dielectric-dependent range-separated hybrid r2SCAN predicts that Se on Sn's site in free-standing monolayer SnSe (puckered) (remark: a shallow level, mostly set by the cell's size; depends on the cell's size; the same atoms are lower as another defect; one charge is never the lowest in HSE06 (negative U); an unsure charge correction; such values missed their lab check) has a charge-state transition level (2-/-) referenced to the VBM of 0.76 eV, a charge-state transition level (2-/-) under the CBM of 1.43 eV and a charge-state transition energy E(-1/-2) on the absolute vacuum scale of -4.32 eV.
ωB97M-V//ωB97X-D3(BJ) predicts that gaseous SbOCl3 (name: trichlorooxoantimony) has a contribution of oxygen 2p atomic orbitals to the molecular orbital that loses an electron on vertical ionization of 87 %, a contribution of chlorine 3p atomic orbitals to the molecular orbital that loses an electron on vertical ionization of 8 % and a r_rms (ionized orbital, vertical ionization) of 1.3 angstrom.
r²SCAN gives cubic Cu (Fm-3m) (compressive loading in the [100] direction, uniaxial stress state) (remark: not checked against measurements) a first-peak true compressive stress of the perfect crystal of 3.70 GPa, an engineering compressive strain at the ideal compressive strength of 8.6 % and an ideal strength to Young's modulus ratio of 0.045.
r2SCAN with HSE06 band edges predicts that As replacing O in ferroelectric NbLiO3 (R3c) (remark: such peaks were too low in GaN; this method missed its lab check on levels) has an emission maximum assuming radiative hole capture by a center of charge -1 of 2.63 eV.
transition-state theory on rev-vdW-DF2//r2SCAN+rVV10 gives acetylacetone (enol) adsorbed on pristine W(110) (supercell area of 1.13 nm²) (remark: this method missed its lab check on desorption) an activation energy of non-dissociative desorption at 250 °C (Arrhenius) of 2.63 eV, a log10 k_des (k_des in s⁻¹) for desorption of the intact molecule at 150 °C of -10.7, a log10 k_des (k_des in s⁻¹) for desorption of the intact molecule at 250 °C of -4.7, a log10 k_des (k_des in s⁻¹) for desorption of the intact molecule at 350 °C of -0.6 and a log10 k_des (k_des in s⁻¹) for desorption of the intact molecule at 450 °C of 2.3.
ωB97M-V//ωB97X-D3(BJ) gives the gas-phase ion-pair formation e⁻ + RhCp(cod) → Rh(cod)⁺ + Cp⁻ + e⁻ (cod: 1,5-cyclooctadiene) (remark: not checked against measurements) a thermochemical threshold at 0 K of 8.10 eV.
r2SCAN ΔSCF on r2SCAN+rVV10 geometries gives an O atom (in C4H8O; bonded to C, and to Si of the surface) of reacted butanal (turned into C4H9O2 (with OH from the slab, on Si)) on SiO2(101) (α-cristobalite, single SiOH: 4.9 nm⁻²) (adsorption density 0.61 nm⁻²) (remark: not checked against measurements; other products may be lower) a core-level O 1s binding-energy shift (relative to O bonded to C in gaseous butanal) of -0.42 eV, an initial-state part of the O 1s shift (relative to O bonded to C in gaseous butanal) of 0.65 eV and a final-state (screening) part of the O 1s shift (relative to O bonded to C in gaseous butanal) of -1.07 eV.
rev-vdW-DF2//r2SCAN+rVV10 gives the reaction MoF6 → MoF6* (between the inhibitors) at a full inhibitor layer of butanal (bound by butanal → C4H7O* + ½ H2; 5.6 per nm²) on clean TiN(100) (supercell area of 1.78 nm²) (remark: not checked against measurements; the top may be a constrained point on the way into the layer) a transition-state energy referenced to the reactants at infinite separation of -0.29 eV.
RPBE//rev-vdW-DF2 predicts that the splitting of surface-bound Si2H6 into 2 surface-bound SiH3 fragments on silicon-terminated TaSi2(10-12) (remark: an adsorbate has partly split; it probably has a faster way to split; no saddle, as the path falls straight to the products) has a forward barrier on the proposed reaction coordinate, measured from the adsorbed reactant of 0.23 eV.
r2SCAN+rVV10 predicts that the reaction N-H* + HfCl4 → N-HfCl3* + HCl at a full inhibitor layer of trichloro(propyl)silane (bound by Si(nPr)Cl3 + H* → SiC3H7Cl2* + HCl; 2.6 per nm²) on a-Si3N4 with 4.3 NH2/nm² and 4.3 NH/nm² (supercell area of 1.16 nm²) (remark: not checked against measurements; an unconfirmed saddle; its edge-sharing tetrahedra may be unusually reactive; one patch of a glass that a learned potential made; the slab has a lower form) has a transition-state energy referenced to the reactants at infinite separation of 1.39 eV, an activation barrier relative to the adsorbed state of 2.05 eV and a TS energy on the inhibited surface relative to that on the uninhibited surface, each at its best site of 2.68 eV.
r²SCAN predicts that interstitial H at the coincidence interface of B20 CoSi(001) with Ti(0001) (1 solute per 1.15 nm², 6:15 surface unit cell match, twist angle 0°, Ti strain 3.4% and -0.5%) (remark: not checked against measurements; an idealized interface, with no sites tried inside the Ti; the partner has distorted; the host has moments that may be an artifact; the interface was relaxed in a higher electronic state; the conductor would break within itself first) has a fracture-surface segregation energy of an interstitial solute relative to bulk CoSi, solute on the CoSi side (negative if bound) of -1.29 eV.
RPBE//PBE0-D3(BJ) gives the gas-phase reaction Al(CH2CHCH2)(C2H5)2 → AlH(CH2CHCH2)(C2H5) + C2H4 (remark: the same calculation in ωB97M-V missed its lab check on main-group barriers; a bond opens before this saddle, over an unknown barrier) an Eyring activation enthalpy at 298 K (single step) of 117.7 kJ/mol.
HSE06 gives N replacing O paired with an O vacancy in monoclinic HfO2 (charge 0, spin 1/2, on the O site with 4 Hf at a mean 2.20 Å and the O site with 3 Hf at a mean 2.08 Å, about C1 symmetry, nucleus: Hf with 6 O at 2.06 to 2.25 Å and 1 N at 2.19 Å, 6.16 Å from the atom with the most spin) (remark: hardly checked against measurements for such a metal; the orbital term is left out, and may be large; the isotropic part lacks core polarization) a ¹⁷⁷Hf HFC principal value Aii (lowest in magnitude) of 17.8 MHz, a hafnium-177 hyperfine interaction tensor eigenvalue with the middle absolute value of 18.4 MHz and a principal component of A(¹⁷⁷Hf) with the largest absolute value of 20.6 MHz.
ωB97M-V//ωB97X-D3(BJ) predicts that the gas-phase electron-impact dissociative ionization e + Ga(CF3)3 → Ga(CF3)2⁺ + CF3 + 2e (remark: not checked against measurements) has a thermochemical threshold at 0 K of 10.96 eV.
ωB97M-V//ωB97X-D3(BJ) gives gaseous TiH3⁺ (rearranged, cation of: titanium trihydride) a multiplicity of the electronic ground state of 3.
ωB97M-V//r2SCAN+rVV10 predicts that the reaction SiCl3CH3(g) → SiCl2CH3* + Cl* (dissociative adsorption; SiCl2CH3 goes to the C atom and Cl to the Si atom) at an atom of a step's edge and a top atom bonded to it (bare Si and bare C) on 4H-polytype SiC, (000-1) surface with bilayer steps, remaining dangling bonds terminated by H (surface supercell of 2.62 nm²) (remark: not checked against measurements) has an E_ads of the unreacted molecule (negative = bound) of -0.65 eV and a ΔE_rxn from the separated reactants to the product of -3.49 eV.